Simulation summary

r2SCAN meta-GGA run on zirconium tantalum carbide Zr2Ta2C3 (R-3m), without spin polarization finished: density = 10.28 g/cm³, cohesive energy = 8.03 eV/atom, states at Fermi level = 0.227 per eV per atom
r2SCAN meta-GGA run on zinc hafnium nitride ZnHfN (Pc), without spin polarization finished: density = 11.13 g/cm³, cohesive energy = 5.41 eV/atom, states at Fermi level = 0.258 per eV per atom
r2SCAN meta-GGA run on ordered In0.5Ga1.5O3 (P6_3/mcm) finished: density = 6.06 g/cm³, energy above competing phases = 216 meV/atom, cohesive energy = 4.61 eV/atom
r2SCAN meta-GGA run on CuAlSi2N4 (I-4) finished: density = 4.29 g/cm³, energy above competing phases = 86 meV/atom, cohesive energy = 5.57 eV/atom